With r2SCAN meta-GGA, we obtain for MgRh6Si4 in P-6m2 an electronic DOS in a window of about ±0.4 eV centered on the Fermi energy of 0.350 states/eV per atom.

With r2SCAN meta-GGA, we obtain for SrAgAsO4 in Cmcm, orthorhombic a static dielectric constant of 10.